First-principles data

r²SCAN run on Ti8In2C3N3 (P-3m1) finished: Ti 3d PDOS at E_F (states/eV/Ti atom) = 0.61, In 5s PDOS at E_F (states/eV/In atom) = 0.019, In 5p PDOS at E_F (states/eV/In atom) = 0.12, C 2p PDOS at E_F (states/eV/C atom) = 0.027, N 2p PDOS at E_F (states/eV/N atom) = 0.049
r2SCAN+U run on Fe3(BO3)F3 (P63/m) finished: elastic constant C11 = 185 GPa, elastic constant C12 = 71.3 GPa, elastic constant C13 = 70.5 GPa, elastic constant C33 = 141 GPa, elastic constant C44 = 30.3 GPa
r2SCAN+U shifted to the HSE06 gap run on Cu2NiO4 (C2/c) finished: calculated offset of the absorption onset above the band gap = 0.12 eV, threshold energy for direct absorption of 10 per micrometer = 2.12 eV, direct absorption coefficient at 589 nm = 9.4 per μm, ideal solar conversion efficiency of a 0.5 micron thick PV cell without phonon-assisted absorption = 27.9 %
r²SCAN run on ordered Mg0.8Zn0.2In (P-1) finished: Zn-site V_zz = 0.97 ×10²¹ V/m², zinc electric field gradient (EFG) asymmetry parameter = 0.14, absolute value of eQV_zz/h at the zinc nucleus = 2.87 MHz, highest Zn NQR frequency = 0.858 MHz
r2SCAN+U run on In2UBr2Cl4 (C2/m) finished: absolute value of eQV_zz/h at the bromine nucleus = 90.8 MHz, highest Br NQR frequency = 48.6 MHz, Cl-site V_zz = -2.90 ×10²¹ V/m², chlorine electric field gradient (EFG) asymmetry parameter = 0.47, absolute value of eQV_zz/h at the chlorine nucleus = 5.73 MHz, highest Cl NQR frequency = 2.97 MHz
r²SCAN run on Na3LaBi2S6 (C2/m) finished: hole effective mass at 2° from the a axis = 0.66 m0, hole mass along the b-axis = 0.79 m0, hole effective mass at 2° from the c* axis = 2.3 m0
r²SCAN run on Hf2NbC3 (Pnma) finished: λ at the reflectance dip = 700 nm, reflectivity at the dip wavelength = 29 %
r2SCAN+rVV10 run on Rb3PaNp2Te6 (C2/m) finished: calculated SOC-corrected band gap = 0.00 eV